r²SCAN+rVV10 run on vacuum-separated HfO2 (011) slab containing 8 cation planes and constructed from the non-centrosymmetric orthorhombic structure (space group Pca2_1), polar axis c, 1×2 cell, with 3 × (OH⁻ added on the positive face and H⁺ added on the negative face) per 74 Å² cell (remark: not checked against measurements; it may have no barrier to the lower form; only metastable) finished: polar displacement in the film's middle as a share of the bulk's (along the bulk's direction) = 141 %, polar displacement of the cations relative to the anions in the film's middle (in-plane magnitude) = 0.273 Å
LC-ωPBE-D3(BJ)/SMD//B3LYP-D4 run on aqueous oxidation of the Si-Si bond of Si(BH3⁻)(SiH3)(OH)-SiH3 (a cluster model of silicon with boron) by peracetic acid, 3 further explicit waters, etchant at 1 mol/L, one-step oxidation (remark: this method missed its lab check) finished: Gibbs energy barrier at 25 °C (largest rise from the reactants or any minimum reached first) = 110.7 kJ/mol, log10 of the Eyring rate per bond in s⁻¹ (25 °C, 1 mol/L of etchant) = -6.6